Relaxed structures from a DFT study of these cases:
- P on Si's site with added H near the interface of Si4O5N2 on Si(001)
- P on Si's site near the interface of Si4O5N2 on Si(001)

They can include metastable forms and reference structures, such as a clean host or a free molecule. Learned potentials proposed many of the starting structures, and made any amorphous part.

A periodic cell (H7N22O54PSi153, charge +2), relaxed in r2SCAN:
237
Lattice="11.5491 0 0 0 11.5491 0 -0.5436 -0.5228 28.8671" pbc="T T T"
O 10.907 7.289 0.166
O 0.392 11.345 0.301
O 3.303 11.324 0.328
Si 10.297 11.416 0.484
Si 2.192 3.553 0.65
Si 9.291 3.844 0.561
O 5.155 6.017 0.59
Si 4.573 7.527 0.646
Si 4.946 11.249 0.616
Si 5.195 3.277 0.818
Si 9.46 7.441 0.995
Si 2.27 7.577 0.998
Si 1.842 11.344 1.112
Si 9.553 1.784 1.799
O 5.542 8.063 1.845
Si 9.543 9.574 1.945
Si 5.471 5.227 2.031
Si 1.785 5.519 2.017
Si 5.484 1.451 2.131
Si 1.83 1.822 2.231
Si 9.37 5.511 2.224
Si 5.528 9.656 2.28
Si 1.812 9.408 2.366
Si 7.581 1.709 3.25
Si 11.342 1.847 3.397
Si 11.394 5.548 3.417
Si 7.385 5.594 3.412
Si 7.612 9.644 3.376
Si 3.642 5.549 3.494
Si 11.329 9.446 3.494
Si 3.693 1.711 3.619
Si 3.678 9.557 3.728
Si 7.492 3.635 4.721
Si 7.492 7.603 4.689
Si 7.577 -0.077 4.804
Si 11.368 3.69 4.847
Si 11.348 7.489 4.796
Si 11.354 11.435 4.767
Si 3.692 3.675 4.904
Si 3.692 7.501 4.859
Si 3.633 11.435 5.042
Si 9.398 7.522 6.118
Si 1.735 3.664 6.218
Si 5.64 3.654 6.198
Si 9.405 3.676 6.153
Si 1.727 7.521 6.167
Si 5.634 7.544 6.166
Si 1.656 11.422 6.236
Si 5.652 11.412 6.203
Si 9.469 11.427 6.176
Si 5.645 5.612 7.527
Si 9.411 5.616 7.514
Si 1.699 9.461 7.515
Si 5.613 9.469 7.532
Si 9.437 9.465 7.494
Si 1.713 1.765 7.596
Si 5.622 1.75 7.576
Si 9.447 1.766 7.563
Si 1.734 5.613 7.553
Si 3.642 9.481 8.842
Si 3.672 1.742 8.894
Si 7.526 1.736 8.933
Si 11.36 1.756 8.948
Si 3.691 5.604 8.88
Si 7.526 5.609 8.925
Si 11.341 5.607 8.896
Si 7.53 9.476 8.892
Si 11.35 9.471 8.886
Si 3.653 -0.181 10.25
Si 3.68 3.66 10.239
Si 3.65 7.571 10.207
Si 11.349 7.565 10.239
Si -0.182 -0.187 10.307
Si 7.518 -0.185 10.317
Si -0.191 3.679 10.269
Si 7.525 3.665 10.252
Si 7.539 7.566 10.252
Si 5.535 -0.167 11.65
Si 1.756 3.632 11.598
Si 9.431 3.633 11.604
Si 5.601 3.659 11.595
Si 1.735 7.484 11.592
Si 5.572 7.596 11.557
Si 9.453 7.589 11.621
Si 1.779 -0.177 11.672
Si 9.45 -0.161 11.68
Si 9.478 5.598 12.834
Si 5.557 5.657 12.829
Si 1.731 5.546 12.941
Si 1.714 1.75 13.044
Si 5.584 1.752 13.007
Si 9.438 1.758 13.05
Si 1.746 9.397 12.994
Si 5.646 9.468 13.044
Si 9.437 9.486 13.058
Si 7.522 5.76 14.043
Si -0.223 5.419 14.25
Si 3.69 5.632 14.247
P 3.695 9.125 14.292
Si -0.197 1.709 14.444
Si 7.483 1.73 14.39
Si 3.666 1.916 14.369
Si -0.16 9.397 14.411
Si 7.542 9.621 14.537
H 3.726 10.417 15.142
Si 7.334 3.858 15.307
Si -0.141 7.345 15.524
Si 7.546 7.541 15.581
Si -0.189 -0.246 15.796
Si 3.606 3.846 15.776
Si -0.271 3.609 15.852
Si 3.732 7.374 15.86
Si 3.712 0.334 16.049
Si 7.625 0.001 16.066
Si 9.068 3.864 16.782
Si 5.633 4.452 16.822
Si 9.487 7.088 16.796
Si 1.647 6.893 16.943
Si 5.823 6.81 16.955
Si 1.656 0.239 17.113
H 1.491 1.729 17.077
Si 1.691 4.37 17.098
Si 5.631 0.017 17.386
N 9.288 5.438 17.423
Si 9.697 -0.036 17.5
O 8.313 2.78 17.827
O 1.382 7.89 18.217
O 5.337 10.138 18.188
O 6.045 3.98 18.368
N 9.775 7.644 18.422
O 10.275 1.125 18.533
N 5.688 1.373 18.504
O 6.295 7.004 18.505
O 9.473 10.238 18.466
O 1.996 3.706 18.568
Si 6.921 2.641 18.676
Si 9.702 6.015 18.967
Si 1.848 -0.029 19.436
Si 9.388 8.943 19.44
O 11.141 5.454 19.457
O 3.417 8.686 19.549
N 3.568 -0.079 19.63
Si 4.426 9.958 19.561
Si 1.809 8.395 19.699
Si 4.55 1.341 19.855
Si 7.138 7.077 19.907
N 1.05 1.506 19.999
N 7.799 8.681 20.023
Si 10.868 1.335 20.062
Si 1.932 3.056 20.069
N 8.48 5.931 20.13
N 1.192 10.005 20.082
O 7.403 2.369 20.18
N 3.493 2.545 20.607
O 1.356 7.116 20.665
O 7.557 -0.276 20.814
Si 0.441 5.718 20.83
O 10.38 9.028 20.769
O 5.421 9.723 20.803
O 10.597 -0.005 20.91
O 10.135 2.513 20.898
H 6.122 6.845 20.931
O 1.328 4.316 20.984
Si 7.023 9.765 21.087
Si -0.107 10.201 21.21
Si 7.054 1.203 21.288
N 5.371 1.17 21.398
Si 9.009 5.658 21.748
N 10.745 5.886 22.031
H 2.9 0.545 22.111
Si 3.881 1.634 22.126
O 8.621 4.167 22.233
Si 9.26 2.689 22.286
O 8.016 1.655 22.499
O 8.086 6.721 22.543
O 7.317 9.291 22.614
O 0.535 10.388 22.688
Si 7.223 7.832 23.33
O 5.636 7.447 23.364
O 10.208 2.469 23.561
O 3.939 2.071 23.688
Si 10.959 6.172 23.728
H 1.193 4.673 23.771
O 10.807 7.755 24.075
Si 1.008 10.902 24.187
H 7.069 4.379 24.335
N 0.857 5.462 24.309
O 3.223 8.104 24.337
O 2.519 -0.062 24.378
O 9.633 5.545 24.443
O 0.061 0.571 24.643
Si 4.701 7.521 24.687
Si 3.576 1.042 24.945
Si 10.49 1.684 24.947
N 7.834 7.755 24.925
N 0.876 9.495 25.14
N 7.102 4.956 25.164
Si 8.377 6.088 25.319
O 4.915 0.276 25.43
O 4.593 6.033 25.365
Si 10.903 8.765 25.351
O 9.787 9.927 25.421
Si 2.195 8.509 25.548
O 9.201 0.937 25.584
N 5.377 8.623 25.824
O 10.993 2.802 25.984
Si 1.346 5.553 25.966
Si 7.058 8.837 26.041
N 7.271 10.558 26.023
O 3.018 1.943 26.164
Si 5.723 5.149 26.16
O 1.803 7.082 26.212
Si 8.898 11.03 26.228
O 2.471 4.471 26.397
Si 5.936 -0.076 26.658
O 10.87 7.924 26.727
O 2.956 9.381 26.665
N 5.09 3.675 26.791
N 8.865 6.154 26.943
Si 3.397 3.292 27.018
N 0.004 5.264 27.015
Si 4.454 9.103 27.173
O 6.496 1.302 27.305
Si -0.398 3.627 27.354
O 6.284 6.038 27.411
Si 10.453 6.516 27.426
O 7.452 8.384 27.558
O 9.23 11.028 27.822
Si 6.078 2.757 27.918
Si 7.617 6.794 27.942
N 5.101 10.541 27.884
O 0.717 2.83 28.201
O 4.38 7.894 28.227
O 9.891 3.607 28.334
O 7.426 3.457 28.475
H 1.201 7.301 28.514
N 3.187 2.991 28.737

A periodic cell (H7N22O54PSi153, charge +1, net moment 1 μB), relaxed in r2SCAN:
237
Lattice="11.5491 0 0 0 11.5491 0 -0.5436 -0.5228 28.8671" pbc="T T T"
O 10.91 7.29 0.174
O 0.396 11.344 0.287
O 3.305 11.32 0.313
Si 10.303 11.412 0.492
Si 2.201 3.543 0.641
Si 9.295 3.839 0.58
O 5.147 6.015 0.583
Si 4.569 7.525 0.647
Si 4.946 11.245 0.62
Si 5.207 3.274 0.821
Si 9.463 7.442 1.01
Si 2.269 7.58 1.006
Si 1.846 11.344 1.109
Si 9.558 1.78 1.806
O 5.55 8.063 1.833
Si 5.468 5.229 2.029
Si 1.786 5.515 2.006
Si 9.547 9.578 1.953
Si 5.488 1.448 2.129
Si 1.834 1.819 2.222
Si 9.364 5.511 2.235
Si 5.531 9.655 2.278
Si 1.814 9.416 2.367
Si 7.583 1.715 3.255
Si 11.349 1.854 3.402
Si 7.377 5.605 3.415
Si 11.398 5.552 3.416
Si 7.612 9.651 3.38
Si 3.641 5.553 3.491
Si 11.335 9.451 3.503
Si 3.695 1.72 3.617
Si 3.684 9.562 3.727
Si 7.488 3.647 4.723
Si 7.492 7.611 4.696
Si 7.579 -0.07 4.81
Si 11.368 3.699 4.85
Si 11.35 7.494 4.799
Si 11.358 11.443 4.773
Si 3.692 3.681 4.902
Si 3.692 7.508 4.857
Si 3.637 11.445 5.039
Si 9.402 7.531 6.123
Si 9.473 -0.108 6.184
Si 1.737 3.679 6.221
Si 5.638 3.67 6.201
Si 9.401 3.702 6.152
Si 1.731 7.531 6.17
Si 5.633 7.556 6.169
Si 1.663 11.433 6.241
Si 5.653 11.425 6.209
Si 5.643 5.626 7.53
Si 9.411 5.633 7.529
Si 1.705 9.471 7.518
Si 5.612 9.48 7.536
Si 9.441 9.475 7.498
Si 1.714 1.78 7.597
Si 5.62 1.767 7.579
Si 9.442 1.795 7.557
Si 1.738 5.624 7.557
Si 3.673 1.759 8.9
Si 7.525 1.759 8.935
Si 11.352 1.788 8.939
Si 3.694 5.63 8.889
Si 7.521 5.635 8.935
Si 11.352 5.635 8.906
Si 3.645 9.494 8.853
Si 7.532 9.488 8.895
Si 11.356 9.487 8.888
Si 3.685 3.681 10.242
Si 3.657 7.589 10.229
Si -0.188 -0.154 10.288
Si 3.655 -0.163 10.256
Si 7.516 -0.168 10.31
Si -0.177 3.704 10.277
Si 7.518 3.687 10.261
Si -0.177 7.591 10.258
Si 7.521 7.588 10.273
Si 1.757 -0.147 11.644
Si 1.772 3.676 11.612
Si 5.596 3.692 11.613
Si 9.435 3.658 11.599
Si 1.754 7.555 11.63
Si 5.561 7.649 11.6
Si 9.458 7.603 11.609
Si 5.545 -0.156 11.651
Si 9.452 -0.155 11.668
Si 9.482 5.62 12.835
Si 5.535 5.693 12.847
Si 1.752 1.768 13.025
Si 5.58 1.762 12.997
Si 9.432 1.77 13.025
Si 1.758 5.596 12.952
Si 1.787 9.486 13.004
Si 9.44 9.486 13.048
Si 5.615 9.523 13.091
Si 7.517 5.774 14.037
Si -0.208 5.458 14.242
Si 3.691 5.684 14.308
Si -0.184 1.75 14.392
Si 7.489 1.729 14.376
Si 3.683 1.835 14.403
Si -0.143 9.408 14.365
P 3.712 9.436 14.485
Si 7.548 9.612 14.526
Si 7.331 3.859 15.285
Si -0.117 7.376 15.537
Si 7.541 7.536 15.598
Si -0.237 -0.221 15.726
Si 3.844 -0.133 15.724
Si -0.261 3.632 15.821
Si 3.609 3.821 15.76
Si 3.757 7.459 15.91
Si 7.653 -0.026 16.042
Si 1.786 0.208 16.719
Si 9.075 3.857 16.741
Si 5.63 4.435 16.804
Si 9.498 7.075 16.781
Si 5.809 6.782 16.964
Si 1.678 6.914 16.962
Si 1.695 4.386 17.072
H 1.836 1.595 17.24
Si 5.639 -0.078 17.301
N 9.303 5.418 17.419
Si 9.7 -0.047 17.477
O 8.327 2.741 17.773
H 1.542 11.045 18.112
O 5.377 10.084 18.198
O 6.047 3.922 18.347
O 1.363 7.883 18.272
N 5.666 1.312 18.411
N 9.793 7.618 18.422
O 10.288 1.106 18.526
O 1.949 3.654 18.54
O 6.296 6.953 18.524
O 9.521 10.223 18.466
Si 6.924 2.578 18.593
Si 9.718 5.99 18.956
Si 9.397 8.918 19.421
O 11.152 5.426 19.47
Si 4.46 9.899 19.544
N 3.58 -0.129 19.577
O 3.433 8.644 19.583
Si 1.893 -0.094 19.681
Si 1.833 8.331 19.748
Si 4.569 1.308 19.778
Si 7.155 7.04 19.901
Si 10.865 1.284 20.044
N 1.068 1.428 19.978
Si 1.942 3.022 20.031
N 7.809 8.652 20.006
O 7.424 2.284 20.094
N 8.502 5.905 20.133
N 1.23 9.947 20.219
N 3.497 2.491 20.557
O 1.391 7.049 20.707
O 7.582 -0.325 20.802
Si 0.45 5.664 20.841
O 10.375 8.986 20.776
O 5.43 9.698 20.812
O 10.596 -0.049 20.9
O 10.172 2.472 20.897
H 6.157 6.824 20.948
O 1.333 4.251 20.979
Si 7.038 9.722 21.078
Si 7.074 1.16 21.231
N 5.387 1.134 21.326
Si -0.143 10.153 21.265
Si 9.024 5.629 21.746
N 10.761 5.848 22.043
H 2.927 0.49 22.064
Si 3.909 1.589 22.073
O 8.64 4.131 22.22
Si 9.274 2.653 22.273
O 8.017 1.631 22.451
O 8.102 6.681 22.555
O 7.337 9.252 22.605
O 0.461 10.396 22.746
Si 7.235 7.799 23.331
O 5.645 7.426 23.365
O 3.959 2.023 23.633
O 10.207 2.419 23.556
Si 10.97 6.151 23.738
H 1.193 4.645 23.797
O 10.822 7.739 24.077
Si 0.997 10.902 24.229
H 7.083 4.363 24.341
N 0.869 5.448 24.321
O 3.229 8.088 24.335
O 2.516 -0.069 24.356
O 9.644 5.527 24.454
O 0.079 0.58 24.715
Si 4.709 7.505 24.689
Si 3.587 1.028 24.921
N 7.844 7.737 24.927
Si 10.478 1.678 24.97
N 7.112 4.943 25.167
N 0.881 9.482 25.156
Si 8.388 6.072 25.33
O 4.919 0.258 25.416
O 4.603 6.016 25.363
Si 10.907 8.75 25.356
O 9.794 9.916 25.419
O 9.19 0.919 25.585
Si 2.206 8.499 25.551
N 5.383 8.608 25.821
O 10.944 2.823 25.991
Si 1.355 5.545 25.981
Si 7.063 8.821 26.04
N 7.273 10.542 26.016
O 3.031 1.952 26.12
Si 5.733 5.136 26.165
O 1.812 7.075 26.216
Si 8.898 11.011 26.236
O 2.484 4.466 26.399
Si 5.937 -0.091 26.654
O 10.872 7.912 26.729
O 2.971 9.383 26.652
N 5.103 3.662 26.787
Si 3.409 3.281 27.015
N 0.014 5.261 27.026
N 8.873 6.142 26.952
Si 4.462 9.094 27.175
O 6.495 1.291 27.291
Si -0.395 3.626 27.371
O 6.294 6.029 27.41
Si 10.46 6.508 27.441
O 7.46 8.372 27.555
O 9.229 11.012 27.824
Si 6.091 2.746 27.922
N 5.107 10.532 27.88
Si 7.625 6.785 27.954
O 0.741 2.816 28.173
O 4.375 7.877 28.214
O 7.455 3.436 28.45
O 9.922 3.62 28.381
H 1.205 7.31 28.52
N 3.2 2.971 28.726

A periodic cell (H7N22O54PSi153), relaxed in r2SCAN:
237
Lattice="11.5491 0 0 0 11.5491 0 -0.5436 -0.5228 28.8671" pbc="T T T"
O 10.916 7.295 0.158
O 3.306 11.328 0.313
O 0.398 11.354 0.289
Si 10.304 11.418 0.488
Si 2.198 3.555 0.637
Si 9.301 3.843 0.559
O 5.146 6.025 0.58
Si 4.572 7.537 0.642
Si 4.949 11.253 0.612
Si 5.199 3.281 0.814
Si 9.47 7.45 0.996
Si 2.272 7.592 1.001
Si 1.849 11.354 1.109
Si 9.562 1.79 1.799
O 5.554 8.073 1.829
Si 5.47 5.236 2.024
Si 1.793 5.527 2.003
Si 9.553 9.583 1.95
Si 5.488 1.457 2.125
Si 1.838 1.83 2.221
Si 9.377 5.518 2.217
Si 5.535 9.665 2.274
Si 1.819 9.426 2.367
Si 7.585 1.725 3.253
Si 11.352 1.864 3.399
Si 7.387 5.609 3.404
Si 11.403 5.563 3.411
Si 7.617 9.658 3.379
Si 3.647 5.563 3.491
Si 11.339 9.461 3.502
Si 3.698 1.729 3.618
Si 3.689 9.571 3.727
Si 7.496 3.657 4.722
Si 7.497 7.614 4.691
Si 7.583 -0.06 4.808
Si 11.376 3.711 4.846
Si 11.354 7.503 4.798
Si 11.361 11.454 4.771
Si 3.697 3.692 4.903
Si 3.696 7.517 4.859
Si 3.64 11.453 5.04
Si 9.406 7.539 6.124
Si 1.665 -0.104 6.241
Si 5.657 -0.113 6.21
Si 9.477 -0.096 6.183
Si 1.742 3.691 6.223
Si 5.643 3.681 6.202
Si 9.413 3.714 6.152
Si 1.733 7.54 6.173
Si 5.638 7.562 6.17
Si 5.648 5.634 7.54
Si 9.418 5.643 7.536
Si 1.704 9.483 7.519
Si 5.616 9.489 7.536
Si 9.443 9.486 7.497
Si 1.719 1.792 7.6
Si 5.625 1.778 7.581
Si 9.455 1.808 7.557
Si 1.741 5.636 7.565
Si 3.676 1.775 8.905
Si 7.538 1.778 8.93
Si 11.361 1.8 8.95
Si 3.696 5.64 8.899
Si 7.529 5.643 8.943
Si 11.356 5.645 8.921
Si 3.646 9.507 8.851
Si 7.536 9.498 8.895
Si 11.355 9.496 8.892
Si 3.657 7.606 10.23
Si 3.656 -0.15 10.255
Si -0.187 -0.147 10.294
Si 7.53 -0.147 10.297
Si -0.173 3.713 10.294
Si 3.682 3.693 10.256
Si 7.519 3.697 10.271
Si -0.172 7.604 10.27
Si 7.528 7.598 10.276
Si 5.565 -0.115 11.625
Si 1.773 3.693 11.641
Si 5.595 3.717 11.625
Si 9.434 3.656 11.611
Si 1.761 7.565 11.646
Si 9.461 7.609 11.623
Si 5.567 7.664 11.596
Si 9.451 -0.151 11.677
Si 1.759 -0.129 11.654
Si 9.48 5.621 12.843
Si 5.511 5.718 12.861
Si 1.74 1.777 13.048
Si 5.558 1.785 13.004
Si 9.433 1.766 13.044
Si 1.784 5.615 12.989
Si 1.81 9.504 13.029
Si 9.451 9.492 13.07
Si 5.609 9.567 13.051
Si 7.505 5.788 14.03
Si -0.209 5.441 14.245
Si -0.194 1.703 14.424
Si 7.471 1.736 14.375
Si 3.667 1.831 14.424
Si 3.701 5.797 14.368
Si -0.133 9.405 14.409
P 3.723 9.511 14.39
Si 7.535 9.613 14.518
Si 7.298 3.875 15.275
Si -0.133 7.346 15.55
Si 7.482 7.535 15.604
Si 3.58 3.847 15.724
Si -0.19 -0.24 15.798
Si 3.736 -0.132 15.757
Si -0.288 3.598 15.818
Si 7.619 -0.019 16.043
Si 3.672 7.653 16.136
Si 9.043 3.855 16.732
Si 5.586 4.451 16.791
Si 9.457 7.077 16.776
H 3.464 8.938 16.935
Si 1.757 0.113 17.003
H 1.795 1.614 17.006
Si 1.633 6.811 16.995
Si 5.735 6.794 16.987
Si 1.66 4.34 17.063
Si 5.589 -0.087 17.303
N 9.282 5.415 17.411
Si 9.674 -0.058 17.47
O 8.281 2.74 17.749
O 5.401 10.092 18.238
O 6.017 3.932 18.328
O 1.299 7.78 18.294
N 5.627 1.32 18.396
N 9.759 7.618 18.414
O 10.229 1.103 18.52
O 1.961 3.659 18.535
O 6.322 6.927 18.52
O 9.465 10.217 18.456
Si 6.88 2.579 18.578
Si 9.705 5.99 18.947
Si 1.84 -0.097 19.352
Si 9.38 8.919 19.423
O 11.139 5.432 19.461
N 3.556 -0.142 19.598
O 3.408 8.629 19.59
Si 4.426 9.9 19.555
Si 1.798 8.336 19.718
Si 4.529 1.287 19.773
N 1.038 1.446 19.934
Si 7.15 7.032 19.903
Si 10.859 1.298 20.024
Si 1.912 3 20.018
N 7.798 8.641 20.023
O 7.392 2.288 20.078
N 8.498 5.899 20.132
N 1.182 9.962 20.067
N 3.475 2.49 20.554
O 1.367 7.068 20.73
O 7.554 -0.327 20.793
Si 0.447 5.672 20.826
O 10.367 9.005 20.764
O 5.404 9.674 20.825
O 10.587 -0.029 20.898
O 10.143 2.483 20.878
O 1.319 4.255 20.965
H 6.154 6.804 20.951
Si 7.01 9.721 21.072
Si 7.044 1.161 21.213
Si -0.112 10.178 21.183
N 5.364 1.13 21.323
Si 9.019 5.622 21.738
N 10.751 5.839 22.037
H 2.903 0.492 22.079
Si 3.879 1.585 22.058
Si 9.252 2.651 22.25
O 8.621 4.133 22.229
O 7.994 1.632 22.434
O 8.107 6.677 22.566
O 7.321 9.258 22.608
O 0.523 10.375 22.674
Si 7.235 7.803 23.318
O 5.647 7.415 23.365
O 10.181 2.422 23.543
O 3.95 2.033 23.627
H 1.263 4.721 23.739
Si 10.963 6.149 23.72
O 10.801 7.737 24.064
Si 1.008 10.888 24.162
H 7.078 4.375 24.334
N 0.866 5.456 24.31
O 3.229 8.087 24.33
O 2.519 -0.076 24.362
O 9.652 5.524 24.467
O 0.067 0.557 24.643
Si 4.71 7.508 24.682
Si 3.586 1.035 24.902
Si 10.489 1.668 24.934
N 7.839 7.742 24.922
N 0.879 9.479 25.12
N 7.112 4.948 25.166
Si 8.388 6.079 25.319
Si 10.906 8.75 25.333
O 4.92 0.27 25.41
O 4.6 6.025 25.37
O 9.791 9.914 25.419
Si 2.2 8.5 25.536
O 9.208 0.922 25.59
N 5.38 8.618 25.814
O 10.99 2.798 25.964
Si 1.354 5.549 25.963
Si 7.061 8.829 26.03
N 7.275 10.551 26.015
O 3.034 1.952 26.117
Si 5.734 5.143 26.162
O 1.815 7.077 26.214
Si 8.903 11.015 26.23
O 2.481 4.47 26.391
Si 5.936 -0.081 26.644
O 2.961 9.383 26.645
O 10.879 7.913 26.712
N 5.1 3.669 26.785
N 8.87 6.151 26.945
Si 3.407 3.284 27.003
N 0.009 5.258 27.007
Si 4.455 9.104 27.163
O 6.496 1.298 27.292
Si -0.394 3.618 27.339
O 6.293 6.033 27.412
Si 10.46 6.511 27.421
O 7.454 8.382 27.549
O 9.229 11.012 27.823
Si 6.084 2.752 27.917
Si 7.625 6.795 27.944
N 5.102 10.541 27.871
O 0.726 2.826 28.182
O 4.377 7.892 28.212
O 9.896 3.598 28.32
O 7.436 3.449 28.465
H 1.208 7.32 28.515
N 3.193 2.981 28.718

A periodic cell (H7N22O54PSi153, charge +2), relaxed in r2SCAN:
237
Lattice="11.5491 0 0 0 11.5491 0 -0.5436 -0.5228 28.8671" pbc="T T T"
O 10.915 7.288 0.167
O 0.403 11.342 0.296
O 3.313 11.318 0.323
Si 10.309 11.41 0.49
Si 2.203 3.546 0.642
Si 9.3 3.838 0.567
O 5.16 6.016 0.587
Si 4.58 7.526 0.648
Si 4.955 11.245 0.618
Si 5.206 3.275 0.816
Si 9.469 7.439 1.001
Si 2.278 7.577 1.003
Si 1.853 11.342 1.112
Si 9.566 1.781 1.801
O 5.554 8.06 1.843
Si 5.478 5.225 2.029
Si 1.796 5.515 2.009
Si 9.556 9.572 1.95
Si 5.495 1.45 2.128
Si 1.843 1.818 2.224
Si 9.379 5.508 2.227
Si 5.54 9.654 2.277
Si 1.823 9.411 2.367
Si 7.592 1.712 3.253
Si 11.357 1.851 3.399
Si 11.408 5.549 3.416
Si 7.393 5.596 3.413
Si 7.623 9.644 3.378
Si 3.652 5.551 3.492
Si 11.343 9.445 3.501
Si 3.704 1.717 3.618
Si 3.693 9.559 3.727
Si 7.506 3.64 4.725
Si 7.503 7.603 4.692
Si 7.59 -0.074 4.806
Si 11.383 3.694 4.849
Si 11.359 7.488 4.799
Si 11.368 11.439 4.767
Si 3.706 3.678 4.902
Si 3.703 7.504 4.858
Si 3.647 11.441 5.038
Si 9.411 7.522 6.124
Si 1.752 3.674 6.221
Si 5.652 3.663 6.201
Si 9.422 3.691 6.159
Si 1.74 7.525 6.169
Si 5.646 7.548 6.168
Si 1.671 11.428 6.236
Si 5.664 11.418 6.204
Si 9.484 11.433 6.179
Si 5.657 5.619 7.534
Si 9.425 5.624 7.534
Si 1.713 9.467 7.513
Si 5.625 9.474 7.532
Si 9.451 9.469 7.494
Si 1.729 1.772 7.595
Si 5.635 1.757 7.577
Si 9.462 1.778 7.563
Si 1.75 5.621 7.56
Si 3.655 9.488 8.843
Si 7.541 1.749 8.933
Si 3.688 1.75 8.897
Si 11.377 1.771 8.947
Si 3.706 5.621 8.892
Si 7.536 5.621 8.94
Si 11.366 5.628 8.915
Si 7.544 9.481 8.892
Si 11.366 9.477 8.885
Si 3.669 -0.175 10.25
Si 3.691 3.669 10.241
Si 3.67 7.589 10.221
Si -0.169 -0.176 10.298
Si 7.537 -0.175 10.309
Si -0.174 3.69 10.277
Si 7.527 3.671 10.265
Si -0.162 7.59 10.262
Si 7.548 7.58 10.267
Si 5.561 -0.162 11.64
Si 9.441 3.647 11.604
Si 1.775 3.661 11.607
Si 5.599 3.674 11.613
Si 1.775 7.538 11.637
Si 5.584 7.626 11.581
Si 9.477 7.6 11.618
Si 1.787 -0.167 11.661
Si 9.467 -0.153 11.675
Si 9.491 5.612 12.833
Si 5.556 5.678 12.838
Si 5.574 1.743 13.009
Si 1.722 1.756 13.024
Si 9.437 1.767 13.041
Si 1.756 5.576 12.951
Si 1.813 9.46 13.047
Si 5.664 9.503 13.065
Si 9.471 9.493 13.055
Si 7.53 5.775 14.034
Si -0.206 5.442 14.241
Si 3.701 5.653 14.277
Si -0.19 1.743 14.422
Si 7.484 1.735 14.384
Si 3.643 1.837 14.391
Si -0.126 9.405 14.41
P 3.763 9.408 14.454
Si 7.58 9.615 14.525
Si 7.335 3.869 15.286
Si -0.126 7.356 15.536
Si 7.551 7.541 15.589
Si 3.945 -0.147 15.652
Si -0.244 -0.212 15.765
Si -0.265 3.631 15.837
Si 3.616 3.811 15.765
Si 3.752 7.437 15.867
Si 7.656 -0.013 16.049
H 2.764 10.802 16.644
Si 9.069 3.862 16.755
Si 5.629 4.446 16.802
Si 9.493 7.081 16.796
H 2.152 1.5 16.946
Si 1.675 6.909 16.945
Si 5.815 6.807 16.956
Si 1.703 4.371 17.078
Si 1.546 0.153 17.165
Si 5.665 -0.077 17.34
N 9.291 5.426 17.42
Si 9.676 -0.042 17.501
O 8.31 2.745 17.77
O 1.37 7.885 18.233
O 5.352 10.082 18.19
O 6.041 3.938 18.34
N 5.653 1.325 18.407
N 9.782 7.628 18.426
O 10.276 1.114 18.529
O 1.966 3.655 18.535
O 6.294 6.968 18.51
O 9.481 10.223 18.465
Si 6.91 2.59 18.603
Si 9.706 5.997 18.965
Si 9.384 8.924 19.439
Si 1.837 -0.069 19.487
O 11.144 5.433 19.456
N 3.558 -0.117 19.569
O 3.415 8.653 19.563
Si 4.429 9.918 19.555
Si 1.808 8.362 19.718
Si 4.541 1.31 19.789
Si 7.14 7.046 19.907
N 1.043 1.474 19.983
Si 1.929 3.032 20.043
N 7.793 8.656 20.013
Si 10.856 1.314 20.063
O 7.404 2.295 20.099
N 8.486 5.909 20.13
N 1.192 9.974 20.119
N 3.49 2.507 20.56
O 1.361 7.082 20.677
O 7.566 -0.314 20.793
Si 0.44 5.687 20.832
O 10.367 9.009 20.776
O 5.416 9.706 20.806
O 10.588 -0.028 20.904
O 10.133 2.495 20.898
H 6.127 6.819 20.935
O 1.332 4.284 20.966
Si 7.022 9.735 21.083
Si 7.054 1.167 21.238
Si -0.125 10.178 21.23
N 5.37 1.134 21.326
Si 9.011 5.64 21.75
N 10.748 5.86 22.033
H 2.91 0.504 22.069
Si 3.892 1.595 22.08
O 8.612 4.149 22.226
Si 9.248 2.67 22.282
O 7.994 1.643 22.457
O 8.091 6.708 22.539
O 7.321 9.272 22.609
O 0.512 10.387 22.702
Si 7.228 7.816 23.333
O 5.64 7.435 23.363
O 3.962 2.033 23.639
O 10.184 2.441 23.56
Si 10.965 6.16 23.731
H 1.178 4.642 23.79
O 10.817 7.746 24.07
Si 1.007 10.9 24.197
H 7.076 4.37 24.337
N 0.864 5.452 24.309
O 3.228 8.099 24.333
O 2.521 -0.066 24.358
O 9.635 5.536 24.44
O 0.068 0.574 24.654
Si 4.706 7.513 24.688
Si 3.589 1.033 24.922
N 7.841 7.746 24.925
Si 10.485 1.677 24.956
N 0.881 9.489 25.141
N 7.107 4.951 25.163
Si 8.383 6.079 25.324
Si 10.908 8.757 25.349
O 4.922 0.266 25.418
O 4.599 6.026 25.365
O 9.793 9.92 25.418
Si 2.202 8.505 25.546
O 9.203 0.926 25.594
N 5.382 8.616 25.822
O 10.985 2.809 25.978
Si 1.354 5.549 25.969
Si 7.062 8.829 26.042
N 7.276 10.549 26.02
O 3.031 1.953 26.125
Si 5.73 5.143 26.162
O 1.808 7.079 26.207
Si 8.902 11.016 26.236
O 2.481 4.469 26.394
Si 5.94 -0.083 26.654
O 10.875 7.916 26.723
O 2.965 9.38 26.658
N 5.101 3.669 26.787
N 8.873 6.146 26.945
Si 3.407 3.286 27.01
N 0.012 5.26 27.016
Si 4.459 9.099 27.174
O 6.5 1.297 27.295
Si -0.39 3.623 27.357
O 6.293 6.034 27.41
Si 10.461 6.51 27.43
O 7.461 8.377 27.557
O 9.235 11.011 27.827
Si 6.089 2.752 27.917
Si 7.626 6.789 27.947
N 5.108 10.537 27.88
O 0.733 2.821 28.187
O 4.383 7.888 28.224
O 9.908 3.605 28.345
O 7.442 3.447 28.466
H 1.212 7.304 28.517
N 3.199 2.978 28.726
